DFT results

At the DFT (r2SCAN) level, the Ta (bcc)/Cu (fcc) heterojunction with (110)/(111) interface planes (lowest in energy among 3 small supercells, in bottom-up order, commensurate at 10:14 surface cells, at most 1.6% strain, 9° relative rotation of close-packed rows, roughly 25% of atoms randomly interchanged between the two interfacial monolayers) (remark: the mixing is imposed, and needn't be stable) shows a closest Ta–Cu contact between the tantalum below and the copper above of 2.52 Å.
At the CCSD(T)//PBE0-D3(BJ) level, the gas-phase reaction GeF4(OH2) → GeF4 + H2O (remark: not checked against measurements) shows an enthalpy of bond dissociation at 298 K of 24.4 kJ mol⁻¹.
According to LAK, BaTl2 (P63/mmc, #194) (relaxed using the r2SCAN functional) has an a-axis ρ₀λ figure of merit in the constant-mean-free-path approximation of 100 ×10⁻¹⁶ Ω m², a c-axis ρ₀λ figure of merit in the constant-mean-free-path approximation of 192 ×10⁻¹⁶ Ω m² and a ρλ (constant λ, from direction-averaged σ) of 119 ×10⁻¹⁶ Ω m².
According to RPBE//rev-vdW-DF2, AlF_ads + H_ads → Al_ads + HF_ads on the (110) surface of tungsten (remark: this method puts whole depositions too far uphill) has a ΔE of reaction with adsorbates at infinite separation of 2.50 eV.
At the transition-state theory with Eckart tunneling on ωB97M-V//ωB97X-D3(BJ) level, the gas-phase reaction MoO2Br2 + Si(OOH)(OSiH3)3 → MoO(OOSi(OSiH3)3)(OH)Br2 (second reactant: a molecular model of a hydroperoxide; surface modeled: silica) (remark: not checked against measurements; another of the model's groups binds in the highest saddle, which may lie too low) shows a decadic logarithm of the reaction rate constant in cm³ per molecule per second at 100 °C in the high-pressure limit of -25.7, a decadic logarithm of the reaction rate constant in cm³ per molecule per second at 200 °C in the high-pressure limit of -24.0, a decadic logarithm of the reaction rate constant in cm³ per molecule per second at 300 °C in the high-pressure limit of -22.9 and a decadic logarithm of the reaction rate constant in cm³ per molecule per second at 400 °C in the high-pressure limit of -22.0.
At the ωB97X-D3(BJ) level, gaseous Sb(vinyl)Cl2⁻ (doublet, anion of: dichloro(vinyl)antimony) shows a ZPE correction of 1.186 eV, a lowest harmonic vibrational frequency of 46 cm⁻¹ and a max. harmonic vib. freq. of 3223 cm⁻¹.
At the DFT (r2SCAN) level, Cl occupying the oxygen site in amorphous 5:1:6 In-Ga-Zn oxide (on O site, pre-defect bond distances 1.87 Å to Ga and 2.02/2.10/2.14 Å to Zn, E_C − E_F = 0, w.r.t. ½Cl2 and ½O2) (remark: a learned potential made the glass; not checked against measurements; one site in one model; may include the glass's own relaxation) shows an energy required to form the defect in charge state +1 of 0.77 eV.
At the r²SCAN+rVV10 level, the reaction Ru(tmm)(CO)3 → C7H5O3Ru* + H* (by C-H scission; Ru(tmm)(CO)3 = tricarbonyl(trimethylenemethane)ruthenium) at a full inhibitor layer of ethanol (bound by EtOH → C2H5O* + ½ H2; 4.2 per nm²) on clean (111) surface of platinum (lateral cell area: 1.67 nm²) (remark: the reference layer relaxed to a lower form) shows a r‡(C–H) for the reacting atoms of 1.69 Å, a r‡(H–Pt) for the reacting atoms of 2.48 Å and a r‡(C–Pt) for the reacting atoms of 2.01 Å.
At the PBE0-D3(BJ)/SMD//B3LYP-D4 with 12 explicit outer waters level, the aqueous half-reaction [CrCl2(H2O)4]⁺ + e⁻ ⇌ [CrCl2(H2O)3] + H2O (remark: the method's mean absolute error on like measurements is 0.19 V) shows a standard potential E° vs. SHE of -0.26 V.
According to r²SCAN+rVV10, the reaction HfCp(NMe2)3 → C11H22HfN3* + H* (by C-H scission; HfCp(NMe2)3 = (cyclopentadienyl)tris(dimethylamido)hafnium) at a full inhibitor layer of methanesulfonic acid (bound by MeSO3H → CH3SO3* + ½ H2; 5.4 per nm²), less one molecule per cell, on clean (111) surface of copper (lateral cell area: 1.48 nm²) (remark: an unconfirmed saddle; the inhibitors move aside, over an unknown barrier; the reference layer relaxed to a lower form) has a r‡(C–H) for the reacting atoms of 1.53 Å, a r‡(H–Cu) for the reacting atoms of 2.13 Å and a r‡(C–Cu) for the reacting atoms of 3.28 Å.
At the ωB97M-V/C-PCM//B3LYP-D4 level, the aqueous cleavage of the Hf-O bond of Hf(OH)3-OSi(OH)3 (a cluster model of a silicate of Hf) by HCl (3 further explicit waters, etchant at 1 mol/L, its parts already together, a path on which the metal first binds the new group) (remark: this method missed its lab check; includes the metal's uptake of water; the metal may hold too few waters; forms with a further bridge, which can be much lower, were left out) shows a free energy of the pre-reaction complex with respect to the isolated reactants at 25 °C of -106.6 kJ mol⁻¹, a relative Gibbs energy of TS1 (Hf-Cl formation, 25 °C, separated reactants taken as zero) of -61.9 kJ mol⁻¹, a ΔG for forming the first intermediate, with the bond unbroken and a new non-water ligand on the metal, from the separate reactants at 25 °C of -110.2 kJ mol⁻¹, a ΔG(separated reactants → TS2) at 25 °C with 2 H transfers in TS2 of -61.4 kJ mol⁻¹, a ΔG(IM2) relative to isolated reactants (bond unbroken, new metal-bound group other than H₂O, T = 25 °C) of -74.1 kJ mol⁻¹ and a G_rel of the product complex (25 °C, reference: infinitely separated reactants) of -87.2 kJ mol⁻¹.
At the r²SCAN ΔSCF on r²SCAN+rVV10 geometries level, an O atom (bonded to S, and to Mo of the surface; one of 2 alike) of intact adsorbed MeSO3H on bare Mo(110) (coverage 0.89 per nm²) (remark: its lab check passed, but had no case like this; at best metastable, as a reacted form is lower) shows an O 1s binding energy (referenced to the Fermi level, calibrated to one measured line) of 533.16 eV.
According to DFT (r2SCAN), substitutional gallium adjacent to interstitial carbon (Ga(Si)–C(i)) in c-silicon (total spin moment of 1 μB in the 0 charge state and 0 μB in the -1 charge state, with a metastable structure in the 0 charge state) (remark: such energies were too low in their lab check) has a vertical transition energy for radiative electron capture, initial charge state 0 of 0.23 eV, an E_abs for electron photoemission to the conduction band from q = -1 (vertical) of 0.40 eV, a vertical PL energy, valence band hole captured by the defect at q = -1 of 0.37 eV and a vertical photoionization energy for hole emission from charge state 0 of 0.54 eV.
According to r²SCAN + spin-orbit coupling + Boltzmann transport with a constant mean free path, LaCu2Ge2 (I4/mmm, #139) (relaxed using the r2SCAN functional) (remark: the same calculation in r2SCAN missed its lab check) has a low-field ordinary Hall constant at 295 K for a field applied along the a direction (positive if hole-like) of 4.63 ×10⁻¹⁰ m³/C, an ordinary Hall coefficient R_0 in the low-field limit (T = 295 K, H ∥ c, negative for electrons) of 1.32 ×10⁻¹⁰ m³/C and a directionally averaged low-field Hall coefficient R_0 at T = 295 K of 3.53 ×10⁻¹⁰ m³/C.
At the DFT-PBEsol level, L12 MgAg3 (remark: not checked against measurements) shows a squared Drude plasma energy of 75.0 eV².
At the r²SCAN+rVV10 level, h-BN-like AlN constrained to flat layers with 41.7% cation-site Sc forming continuous columns along [0001] (σ = 0, Al28Sc20N48 supercell) shows an average effective coordination number of Al of 4.3, a mean bond distance of Al to its bonded neighbours of 1.972 Å, an average effective coordination number of Sc of 4.9, a mean bond distance of Sc to its bonded neighbours of 2.121 Å, an average effective coordination number of N of 4.5 and a mean bond distance of N to its bonded neighbours of 2.028 Å.
According to ωB97X-D3(BJ), gaseous WO2(NMe2)⁺ (singlet, cation of: (dimethylamido)dioxotungsten) has a W–O distance (center to ligand) of 1.684 Å, a W–N distance of 1.877 Å, a N-W-O bond angle of 105 ° and a bond angle ∠(O–W–O) of 109 °.
According to ωB97M-V//ωB97X-D3(BJ), the vapor-phase conversion of ZrF4 and AlH3 into ZrHF3 and AlH2F by exchange of ligands (remark: not checked against measurements) has a 298 K reaction enthalpy of 30.0 kJ mol⁻¹, a reaction Gibbs energy Δ_rG at 100 °C and 1 bar of 21.0 kJ mol⁻¹, a reaction Gibbs energy Δ_rG at 200 °C and 1 bar of 18.6 kJ mol⁻¹, a reaction Gibbs energy Δ_rG at 300 °C and 1 bar of 16.3 kJ mol⁻¹ and a reaction Gibbs energy Δ_rG at 400 °C and 1 bar of 13.9 kJ mol⁻¹.
According to transition-state theory on HSE06-D3(BJ)//r²SCAN+rVV10, the reaction HCOOH → CH2O2(CH3)* (in which the surface's Si-C bond parts, with what it took from the surface in brackets) on methylated amorphous SiO2 with 2.8 × 10¹⁴ Si-CH3/cm² and 1.4 × 10¹⁴ OH/cm² (SiOCH model) (supercell area 1.45 nm², p_gas = 10 Pa) (remark: r2SCAN+rVV10 missed its lab check on sticking probabilities; one patch of a glass that a learned potential made; the slab may have a lower form; with estimated vibrations) has a log10 of the net rate per site in s⁻¹ at 150 °C, ignoring competing reactions of -30.8, a log10 of the net rate per site in s⁻¹ at 250 °C, ignoring competing reactions of -25.1, a log10 of the net rate per site in s⁻¹ at 350 °C, ignoring competing reactions of -21.2 and a log10 of the net rate per site in s⁻¹ at 450 °C, ignoring competing reactions of -18.4.
According to ωB97X-D3(BJ), gaseous YHCl2⁺ (doublet, cation of: dichlorohydridoyttrium) has a harmonic frequency 1 of 6 (lowest to highest) of 27 cm⁻¹, a harmonic frequency 2 of 6 (lowest to highest) of 68 cm⁻¹, a harmonic frequency 3 of 6 (lowest to highest) of 84 cm⁻¹, a harmonic frequency 4 of 6 (lowest to highest) of 429 cm⁻¹, a harmonic frequency 5 of 6 (lowest to highest) of 448 cm⁻¹ and a harmonic frequency 6 of 6 (lowest to highest) of 655 cm⁻¹.
At the r²SCAN-D4//ωB97X-D3(BJ) level, the gas-phase reaction e + TaOI2 → TaOI + I⁺ + 2e (remark: not checked against measurements; includes a large, rough spin-orbit shift; a ground state's spin is unsure) shows a thermochemical onset at 0 K of 14.20 eV.
According to DFT (LDA), a parallel bilayer of MoSe2 sliding from AbA BcB to AbA CaC stacking (at -1% biaxial strain, sites lettered from the bottom, anions in capitals) (remark: not checked against measurements) has an a (constrained to the lattice constant of an identically strained monolayer) of 3.212 Å, a change in the electrostatic potential jump, upper minus lower vacuum of 128.7 mV, a 2D ferroelectric polarization (half the magnitude of the out-of-plane dipole change per area on switching) of 0.570 pC/m, a sliding energy barrier of 19.25 meV per unit cell, a sliding energy barrier per unit area of 2.155 meV Å⁻² and a peak interlayer shear stress τ_max of 594 MPa.
At the DFT (LDA) level, wurtzite AlN with Er on 33.3% of the cation sites (stress-free, one quasi-random Al32Er16N48 cell) (remark: not checked against measurements) shows an a-axis length of 3.311 Å and a c-axis length of 5.096 Å.
According to PBE0-D3(BJ)//ωB97X-D3(BJ), the gas-phase dissociative electron attachment e⁻ + Ru(CO)4(NCMe) → Ru(CO)3(NCMe)⁻ + CO (NCMe: acetonitrile) (remark: not checked against measurements) has a thermochemical onset at 0 K of 0.46 eV.